Relaxed structures from a DFT study of the reaction O-SiH2(NHtBu)* + OH → O-SiH2(OH)* + NHtBu (ligand's substitution by a radical; following O-H* + SiH2(NHtBu)2 → O-SiH2(NHtBu)* + tBuNH2; the grafted Si is bonded to one O of the surface) on α-cristobalite SiO2(101) with 4.9 single silanols per nm²

They can include metastable forms and reference structures, such as a clean host or a free molecule. Learned potentials proposed many of the starting structures, and made any amorphous part.

A slab (H18O65Si33), relaxed in r2SCAN+rVV10 with the first 40 atoms held:
116
Lattice="12.8567 0 0 -2.0524 12.6918 0 0 0 25" pbc="T T F"
H 7.08 2.814 6
H 3.353 5.987 6
H -0.375 9.16 6
H 8.755 12.333 6
H 1.73 0.184 6.474
H 10.859 3.357 6.474
H 7.132 6.53 6.474
H 3.405 9.703 6.474
O 5.86 1.102 7.332
O 2.133 4.275 7.332
O 11.262 7.448 7.332
O 7.535 10.621 7.332
Si 6.589 2.542 7.355
Si 2.862 5.715 7.355
Si -0.866 8.888 7.355
Si 8.264 12.061 7.355
Si 2.254 0.295 7.843
O 9.267 0.518 7.774
Si 11.383 3.467 7.843
O 5.539 3.691 7.774
Si 7.656 6.64 7.843
O 1.812 6.864 7.774
Si 3.929 9.813 7.843
O 10.941 10.037 7.774
O 0 2.816 7.898
O 9.129 5.989 7.898
O 5.402 9.162 7.898
O 1.675 12.335 7.898
Si 5.232 0.017 8.345
O 2.383 1.84 8.29
Si 1.505 3.19 8.345
O 11.512 5.013 8.29
Si 10.634 6.363 8.345
O 7.785 8.186 8.29
Si 6.907 9.536 8.345
O 4.058 11.358 8.29
O 7.806 2.577 8.414
O 4.078 5.75 8.414
O 0.351 8.923 8.414
O 9.481 12.096 8.414
Si 9.109 1.723 8.848
Si 1.643 8.063 8.849
Si 10.779 11.239 8.846
O 10.409 2.679 8.862
Si 5.377 4.892 8.858
O 6.68 5.848 8.863
O 2.953 9.013 8.868
O -0.773 12.19 8.865
O 5.278 0.624 9.843
O 1.55 3.841 9.817
O 10.666 7.022 9.817
O 6.908 10.127 9.849
O 1.37 7.49 10.331
O 10.561 10.667 10.34
O 8.952 1.154 10.35
O 5.202 4.317 10.358
O 0.167 2.112 11.206
O 9.224 5.344 11.207
Si 4.656 0.364 11.307
Si 0.908 3.55 11.261
Si 10.023 6.749 11.263
Si 6.311 9.925 11.334
O 1.836 11.631 11.292
O 5.531 8.519 11.443
O 3.62 1.556 11.647
O -0.149 4.714 11.619
O 9.008 7.944 11.647
O 5.324 11.156 11.672
Si 1.94 7.613 11.839
Si -1.729 10.846 11.844
Si 9.47 1.388 11.867
Si 5.692 4.513 11.894
O 3.409 6.961 11.874
O -0.266 10.187 11.969
O 10.935 0.755 12.105
O 7.176 3.909 12.107
O 9.589 2.954 12.239
O 5.786 6.067 12.31
O 2.08 9.162 12.295
Si 1.26 10.549 12.349
O -1.594 12.401 12.256
O 5.812 0.394 12.442
Si 12.49 1.093 12.355
O 2.075 3.575 12.379
Si 8.716 4.308 12.352
O 11.195 6.742 12.376
Si 4.869 7.4 12.422
O 7.532 9.988 12.404
O 8.419 0.641 12.834
Si 3.387 2.71 12.76
O 4.669 3.688 12.84
Si -0.363 5.854 12.75
O 0.932 6.819 12.829
Si 8.835 9.101 12.759
O 10.119 10.07 12.842
Si 5.127 12.299 12.801
O -0.143 1.789 13.813
O 8.924 5.011 13.81
O 1.395 11.239 13.82
O 4.68 7.901 13.929
H 0.763 1.756 14.151
O 3.01 2.025 14.191
H 9.826 4.979 14.159
O -0.736 5.153 14.173
O 8.572 8.44 14.232
H -0.382 4.271 14.333
H 8.622 7.479 14.303
O 5.006 11.636 14.266
H 3.465 1.208 14.42
H 5.292 8.474 14.432
H 1.672 10.676 14.546
H 7.175 9.232 15.058
O 6.292 9.529 15.349
Si 5.948 11.125 15.504
H 7.205 11.905 15.537
H 5.138 11.281 16.725

A slab (H18O65Si33), relaxed in r2SCAN+rVV10 with the first 40 atoms held:
116
Lattice="12.8567 0 0 -2.0524 12.6918 0 0 0 25" pbc="T T F"
H 7.08 2.814 6
H 3.353 5.987 6
H -0.375 9.16 6
H 8.755 12.333 6
H 1.73 0.184 6.474
H 10.859 3.357 6.474
H 7.132 6.53 6.474
H 3.405 9.703 6.474
O 5.86 1.102 7.332
O 2.133 4.275 7.332
O 11.262 7.448 7.332
O 7.535 10.621 7.332
Si 6.589 2.542 7.355
Si 2.862 5.715 7.355
Si -0.866 8.888 7.355
Si 8.264 12.061 7.355
Si 2.254 0.295 7.843
O 9.267 0.518 7.774
Si 11.383 3.467 7.843
O 5.539 3.691 7.774
Si 7.656 6.64 7.843
O 1.812 6.864 7.774
Si 3.929 9.813 7.843
O 10.941 10.037 7.774
O 0 2.816 7.898
O 9.129 5.989 7.898
O 5.402 9.162 7.898
O 1.675 12.335 7.898
Si 5.232 0.017 8.345
O 2.383 1.84 8.29
Si 1.505 3.19 8.345
O 11.512 5.013 8.29
Si 10.634 6.363 8.345
O 7.785 8.186 8.29
Si 6.907 9.536 8.345
O 4.058 11.358 8.29
O 7.806 2.577 8.414
O 4.078 5.75 8.414
O 0.351 8.923 8.414
O 9.481 12.096 8.414
Si 9.11 1.721 8.85
Si 10.772 11.24 8.841
O 10.409 2.678 8.862
Si 5.378 4.891 8.854
O 6.679 5.848 8.863
Si 1.65 8.065 8.857
O 2.952 9.022 8.865
O -0.77 12.182 8.87
O 5.241 0.629 9.836
O 1.552 3.822 9.828
O 10.688 7.017 9.814
O 6.903 10.166 9.835
O 5.204 4.296 10.346
O 10.474 10.682 10.326
O 8.966 1.141 10.351
O 1.458 7.506 10.362
O 0.256 2.04 11.24
O 9.274 5.286 11.175
Si 4.668 0.374 11.319
Si 0.945 3.508 11.284
Si 10.04 6.709 11.253
O 5.548 8.489 11.323
Si 6.323 9.908 11.32
O 1.884 11.619 11.364
O 9.001 7.881 11.624
O 3.618 1.54 11.696
O -0.135 4.65 11.655
O 5.322 11.102 11.746
O -0.3 10.132 11.789
Si 11.077 10.775 11.814
Si 9.51 1.35 11.864
Si 5.729 4.486 11.869
Si 1.964 7.635 11.898
O 10.983 0.721 12.078
O 7.212 3.877 12.065
O 3.448 7.038 12.06
O 9.624 2.912 12.251
Si 8.751 4.268 12.329
O 5.834 6.047 12.253
Si 1.168 10.532 12.322
O -1.586 12.306 12.324
O 5.885 0.456 12.373
Si 12.532 1.035 12.376
O 2.11 3.562 12.402
O 11.211 6.705 12.366
Si 4.981 7.412 12.401
O 2.039 9.185 12.374
O 7.54 9.927 12.384
O 8.485 0.582 12.838
Si 3.426 2.71 12.809
O 4.717 3.681 12.838
Si -0.35 5.821 12.757
O 0.942 6.789 12.824
Si 8.811 9.01 12.769
O 10.123 9.963 12.833
Si 5.145 12.304 12.812
O -0.116 1.718 13.84
O 8.943 4.989 13.78
O 1.027 11.152 13.842
O 5.07 8.004 13.903
H 0.21 11.645 13.978
H 0.793 1.765 14.169
H 9.834 4.935 14.153
O -0.731 5.155 14.194
O 8.48 8.309 14.194
O 3.075 2.073 14.256
H 8.711 7.378 14.289
H 5.939 8.205 14.266
O 4.911 11.74 14.303
H -0.341 4.301 14.403
H 3.73 1.503 14.706
H 2.098 12.083 14.874
O 4.691 0.07 15.327
Si 4.176 12.285 15.662
H 6.913 0.795 16.179
H 4.194 11.163 16.62

A slab (H18O65Si33), relaxed in r2SCAN+rVV10 with the first 40 atoms held:
116
Lattice="12.8567 0 0 -2.0524 12.6918 0 0 0 25" pbc="T T F"
H 7.08 2.814 6
H 3.353 5.987 6
H -0.375 9.16 6
H 8.755 12.333 6
H 1.73 0.184 6.474
H 10.859 3.357 6.474
H 7.132 6.53 6.474
H 3.405 9.703 6.474
O 5.86 1.102 7.332
O 2.133 4.275 7.332
O 11.262 7.448 7.332
O 7.535 10.621 7.332
Si 6.589 2.542 7.355
Si 2.862 5.715 7.355
Si -0.866 8.888 7.355
Si 8.264 12.061 7.355
Si 2.254 0.294 7.843
O 9.266 0.518 7.774
Si 11.383 3.467 7.843
O 5.539 3.691 7.774
Si 7.656 6.64 7.843
O 1.812 6.864 7.774
Si 3.929 9.813 7.843
O 10.942 10.037 7.774
O 0 2.816 7.898
O 9.129 5.989 7.898
O 5.402 9.162 7.898
O 1.675 12.335 7.898
Si 5.232 0.017 8.345
O 2.383 1.84 8.29
Si 1.505 3.19 8.345
O 11.512 5.013 8.29
Si 10.634 6.363 8.345
O 7.785 8.186 8.29
Si 6.907 9.536 8.345
O 4.058 11.358 8.29
O 7.806 2.577 8.414
O 4.078 5.75 8.414
O 0.351 8.923 8.414
O 9.48 12.096 8.414
Si 9.108 1.721 8.85
Si 10.776 11.237 8.849
O 10.409 2.677 8.863
Si 5.378 4.892 8.853
O 6.679 5.849 8.863
Si 1.649 8.064 8.853
O 2.952 9.02 8.865
O -0.773 12.188 8.866
O 5.247 0.636 9.835
O 1.54 3.834 9.822
O 10.673 7.018 9.816
O 6.904 10.168 9.832
O 5.201 4.305 10.347
O 1.445 7.489 10.349
O 10.544 10.662 10.339
O 8.942 1.152 10.352
O 0.142 2.132 11.237
O 9.204 5.354 11.202
Si 4.615 0.419 11.3
Si 0.886 3.57 11.267
Si 9.997 6.764 11.252
O 5.47 8.548 11.318
Si 6.274 9.951 11.302
O 1.776 11.696 11.332
O 3.601 1.632 11.63
O -0.16 4.753 11.605
O 8.983 7.967 11.594
O 5.289 11.18 11.662
Si 9.447 1.389 11.873
Si 5.692 4.534 11.875
Si 1.936 7.666 11.883
Si 11.069 10.837 11.859
O -0.318 10.187 12.003
O 10.911 0.761 12.122
O 7.164 3.918 12.122
O 3.408 7.047 12.084
O 9.571 2.958 12.232
O 5.809 6.102 12.224
Si 8.708 4.316 12.35
O 2.043 9.225 12.298
O -1.638 12.395 12.259
O 5.794 0.466 12.405
Si 12.465 1.097 12.372
O 2.044 3.613 12.396
O 11.156 6.759 12.381
Si 4.938 7.455 12.397
O 7.465 9.963 12.396
Si 1.2 10.598 12.368
Si -0.388 5.886 12.742
O 8.392 0.646 12.841
Si 3.373 2.769 12.763
O 4.648 3.759 12.839
O 0.891 6.87 12.832
Si 8.765 9.076 12.758
O 10.049 10.06 12.844
Si 5.081 12.327 12.783
O -0.161 1.773 13.838
O 8.932 5.012 13.809
O 1.343 11.287 13.839
O 5.046 8.035 13.903
H 9.84 4.984 14.142
H 0.745 1.734 14.175
O 3.022 2.086 14.199
O -0.754 5.176 14.162
H 5.92 8.253 14.245
O 8.446 8.344 14.172
O 4.891 11.666 14.237
H -0.361 4.315 14.343
H 8.694 7.417 14.259
H 3.591 1.375 14.513
H 1.221 10.722 14.605
H 5.263 0.352 15.518
Si 4.086 11.847 15.642
H 3.311 10.631 15.941
H 7.755 0.076 16.919
O 5.113 12.013 16.896
